{"compound": "HfZr3O8", "space_group": "P-4m2", "system": "-1% uniaxial strain along [001]", "method": "DFT (PBE)", "energy relative to the unstrained cell [meV/atom]": 0.999, "uniaxial stress, positive in tension [GPa]": -2.616}
{"compound": "L11 CoPt", "system": "-4.5% uniaxial strain along [0001]", "method": "DFT (PBEsol)", "remark": "doubtful", "energy relative to the unstrained cell [meV/atom]": 33.82}
{"compound": "GeNiPdSi", "space_group": "No. 6", "system": "-3% uniaxial strain along [100]", "method": "PET-OMat-S (machine-learned potential)", "energy relative to the unstrained cell [meV/atom]": 3.588, "uniaxial stress, positive in tension [GPa]": -2.694}
{"compound": "SiO2", "space_group": "P6222", "system": "+2% biaxial strain in the (11-20) plane", "method": "r²SCAN+D4", "energy relative to the unstrained cell [meV/atom]": 7.057, "mean in-plane stress, positive in tension [GPa]": 4.404}
{"compound": "magnesium manganese oxide Mg3MnO4", "space_group": "No. 12", "system": "+1.5% uniaxial strain along [001], other dimensions held", "method": "PET-OMat-S (machine-learned potential)", "energy relative to the unstrained cell [meV/atom]": 2.014, "uniaxial stress, positive in tension [GPa]": 4.184}
{"compound": "zinc orthosilicate phase II", "system": "+1.2% uniaxial strain along [001]", "method": "MACE-MPA-0 (machine-learned potential)", "energy relative to the unstrained cell [meV/atom]": 0.443, "uniaxial stress, positive in tension [GPa]": 1.000}
{"compound": "CN4Ti5", "space_group": "No. 166", "system": "+2% biaxial strain in the (0001) plane", "method": "PET-OMAD-S (machine-learned potential)", "energy relative to the unstrained cell [meV/atom]": 11.47, "mean in-plane stress, positive in tension [GPa]": 9.385}
{"compound": "tungsten molybdenum oxide WMoO6", "space_group": "No. 103", "system": "-1% biaxial strain in the (001) plane", "method": "DFT-LDA", "remark": "doubtful: it includes the strain energy of another functional's geometry", "energy relative to the unstrained cell [meV/atom]": -0.926}
{"compound": "Co2GeSi", "space_group": "No. 4", "system": "+4.5% uniaxial strain along [100], other dimensions held", "method": "CHGNet 0.3.0 (machine-learned potential)", "energy relative to the unstrained cell [meV/atom]": 12.94, "uniaxial stress, positive in tension [GPa]": 6.529}
{"compound": "cadmium copper zinc telluride CdCuZnTe3", "space_group": "No. 44", "system": "+1% uniaxial strain along [010]", "method": "PET-MAD-S 1.6 (machine-learned potential)", "energy relative to the unstrained cell [meV/atom]": 0.366, "uniaxial stress, positive in tension [GPa]": 0.408}
{"compound": "Br3Cl3Cs2Pb2", "space_group": "No. 166", "system": "-1% biaxial strain in the (0001) plane", "method": "rev-vdW-DF2", "energy relative to the unstrained cell [meV/atom]": 0.563, "mean in-plane stress, positive in tension [GPa]": -0.224}
{"compound": "MoS2Te2W", "space_group": "No. 187", "system": "+4.5% biaxial strain in the (0001) plane", "method": "PET-OMat-S+D3(BJ) (machine-learned potential)", "energy relative to the unstrained cell [meV/atom]": 50.20, "mean in-plane stress, positive in tension [GPa]": 8.009}
{"compound": "Ge3Si2", "space_group": "No. 166", "system": "-1.2% biaxial strain in the (0001) plane", "method": "Tersoff (force field)", "energy relative to the unstrained cell [meV/atom]": 3.916, "mean in-plane stress, positive in tension [GPa]": -2.463}
{"compound": "CuCo2S4", "space_group": "Fd-3m", "system": "+1.6% biaxial strain in the (001) plane, other dimensions held", "method": "PET-OMat-S (machine-learned potential)", "energy relative to the unstrained cell [meV/atom]": 5.263, "mean in-plane stress, positive in tension [GPa]": 3.345}
{"compound": "Pb5STe4", "space_group": "No. 139", "system": "+2% biaxial strain in the (001) plane", "method": "GFN1-xTB (tight binding)", "energy relative to the unstrained cell [meV/atom]": 17.94, "mean in-plane stress, positive in tension [GPa]": 4.844}
{"compound": "hexagonal diamond Si", "space_group": "P63/mmc", "system": "+1% uniaxial strain along [1-100], other dimensions held", "method": "SCC-DFTB (tight binding)", "energy relative to the unstrained cell [meV/atom]": 1.167, "uniaxial stress, positive in tension [GPa]": 1.824}
{"compound": "KLaTi2O6", "space_group": "Amm2", "system": "+2% biaxial strain in the (001) plane, other dimensions held", "method": "vdW-DF-C09", "energy relative to the unstrained cell [meV/atom]": 13.12, "mean in-plane stress, positive in tension [GPa]": 8.302}
{"compound": "W-Ag compound W6Ag", "space_group": "No. 69", "system": "+1.6% biaxial strain in the (100) plane, other dimensions held", "method": "EAM (force field)", "energy relative to the unstrained cell [meV/atom]": 14.53, "mean in-plane stress, positive in tension [GPa]": 8.626}
{"compound": "gamma-HMnO2", "space_group": "No. 14", "system": "+0.75% shear strain between [100] and [010]", "method": "CHGNet 0.3.0 (machine-learned potential)", "energy relative to the unstrained cell [meV/atom]": 0.059, "shear stress [GPa]": 0.283}
{"compound": "lead titanium niobium oxide Pb2TiNbO6", "space_group": "No. 123", "system": "-1.5% uniaxial strain along [110]", "method": "DFT (PBEsol)", "remark": "doubtful", "energy relative to the unstrained cell [meV/atom]": 1.441}
{"compound": "InAl2N3", "space_group": "Cm", "system": "-2.4% biaxial strain in the (010) plane", "method": "DFT (PBE)", "energy relative to the unstrained cell [meV/atom]": 14.81, "mean in-plane stress, positive in tension [GPa]": -7.930}
{"compound": "La2NiZnO6", "space_group": "R-3", "system": "+3% uniaxial strain along [0001], other dimensions held", "method": "DFT-LDA", "energy relative to the unstrained cell [meV/atom]": 9.443, "uniaxial stress, positive in tension [GPa]": 8.765}
{"compound": "magnesium zinc oxide MgZn3O4", "space_group": "No. 9", "system": "-3% biaxial strain in the (001) plane", "method": "rigid-ion Morse (force field)", "energy relative to the unstrained cell [meV/atom]": 8.994, "mean in-plane stress, positive in tension [GPa]": -3.943}
{"compound": "magnesium zinc oxide MgZnO2", "space_group": "No. 166", "system": "+2% biaxial strain in the (0001) plane", "method": "rigid-ion Morse (force field)", "energy relative to the unstrained cell [meV/atom]": 8.127, "mean in-plane stress, positive in tension [GPa]": 6.779}